Computed values

* H-terminated Si(100)-(2×1), one H per dimer atom, etch step H2O2(g) → H2O (near the surface, with no covalent bond to it) + O (on the site's own Si and its neighbour Si), with the surface's Si-Si (the named bond) parted (the first reaction of H2O2 near the Si-Si dimer bond of (*Si)2(*SiH)Si(OH)), 1.18 nm² cell: transition-state theory on ωB97M-V//r2SCAN+rVV10 with a CCSD(T) cluster correction (remark: r2SCAN+rVV10 missed its lab check on barriers; another bond may react more easily) log10 of the rate of crossing the barrier in s⁻¹ (from the gas at 1 Torr, per free site, 25 °C) -8.9, log10 of the rate of crossing the barrier in s⁻¹ (from the gas at 1 Torr, per free site, 250 °C) -4.4, log10 of the rate of crossing the barrier in s⁻¹ (from the gas at 1 Torr, per free site, 600 °C) -1.9, log10 of the rate constant of crossing the barrier in s⁻¹ (from the adsorbed state, 25 °C) -4.5, log10 of the rate constant of crossing the barrier in s⁻¹ (from the adsorbed state, 250 °C) 2.5, log10 of the rate constant of crossing the barrier in s⁻¹ (from the adsorbed state, 600 °C) 6.2